Calculated properties

When tetragonal ScZrTaO6 (space group P42nm) (under biaxial strain of +2.4% in the (001) plane, other dimensions fixed) is calculated with DFT-PBEsol, the ⟨σ∥⟩ (tension positive) is 9.344 GPa.
When orthorhombic AgCNS (space group Pnnm) (-2% (001) biaxial strain) is calculated with DFT-PBEsol, the ε(0) is 6.8.
When PdCuP2 (space group P-3m1) is calculated with DFT-PBEsol, the density of states N(E) averaged over approximately EF ± 0.4 eV is 0.420 states/eV per atom and the highest zone-center phonon frequency of the computed cell is 318.6 cm^-1.
We ran hybrid DFT (HSE06) on chalcopyrite silver gallium sulfide (+1.2% axial strain in the [110] direction) and found that its lattice parameter a is 5.806 Å, its lattice parameter c is 10.37 Å, its density is 4.593 g/cc, its average distance from each atom to its closest neighbor is 2.362 Å, its shortest S–X distance (X in the first shell) is 2.291 Å and its maximum first-shell S–neighbour separation r_max is 2.584 Å. Experiment gives unstrained AgGaS2 (I-42d) a = 5.755 Å and a density of 4.702 g/cm³ (298 K).
We ran DFT-PBEsol on orthorhombic In4GaSb5 (space group Imm2) (-2.4% (001) biaxial strain) (remark: without LO-TO splitting) and found that its highest-frequency Γ mode without LO–TO splitting is 209 cm^-1.
When orthorhombic RhGaS (space group Pmn21) (+2% strain along [010], no Poisson relaxation) is calculated with hybrid DFT (HSE06), the theoretical direct gap Eg,dir is 1.046 eV, the total energy per atom referenced to zero strain is 4.985 meV/atom and the σ (uniaxial, tension positive) is 4.898 GPa.
We ran r²SCANh on Ga3BN3P (space group P3m1) and found that its theoretical E_gap is 1.30 eV.
We ran hybrid DFT (HSE06) on tetragonal RbCoSe2 (space group I-4m2) and found that its V/N is 25.6 Å³ per atom.
We ran PET-MAD-S 1.6 (machine-learned potential) on orthorhombic HfPb2GeO8 (space group Pmmm) and found that its lowest Γ-point phonon frequency excluding acoustic modes (imaginary reported as negative) is 53.29 cm^-1, its κl,avg (300 K) is 8.655 W/m·K and its average lattice thermal conductivity of the isotopically pure crystal at 300 K is 8.688 W/m·K.
When MgTa2O6 (space group Amm2) is calculated with r²SCAN+D3(BJ), the ΔEf is -2.88 eV atom⁻¹.
We ran revTPSS on Cd2Be2S3Se (space group Amm2) (at 5 GPa) and found that its theoretical E_gap is 1.72 eV.
When hexagonal Ta4V3 (space group P6/mmm) is calculated with DFT-PBEsol (remark: without LO-TO splitting), the highest-frequency Γ mode without LO–TO splitting is 301 cm^-1.